Computed values

a-InGaZnO4 (cooling rate 270 K/ps), In atom (bonded to 6 O at 2.12 to 2.32 Å), quenched structure 2, no defects
functional: HSE06 on r2SCAN geometries
remark: such values missed their lab check, which had only other elements; a learned potential made the glass
quadrupole coupling C_Q of ¹¹⁵In: -151 MHz